CdSiN2 (space group Cm) | MACE-MPA-0 (machine-learned potential) | V/N: 12.6 Å³/atom
Ga2AlAs3 (space group P3m1) | PBEsol+D3 | V/N: 22.7 Å³/atom
Rb2V2Zn5Sb2 (space group Cmcm) | DFT-PBE | V/N: 27.2 Å³/atom
Cu2ScAlO4 (space group C2/m) | DFT-PBEsol | V/N: 11.2 Å³/atom
PdFe (space group P-6m2) | SevenNet-0 (machine-learned potential) | V/N: 14.0 Å³/atom
ScGa2AlO6 (space group Cm), +1.5% biaxial strain parallel to (001) | MACE-MPA-0 (machine-learned potential) | V/N: 11.4 Å³/atom
WMo3N4 (space group C2/m) | PET-OMAD-S (machine-learned potential) | V/N: 9.8 Å³/atom
HgZnO2 (space group P3m1) | MACE-MPA-0+D3(BJ) (machine-learned potential) | V/N: 14.7 Å³/atom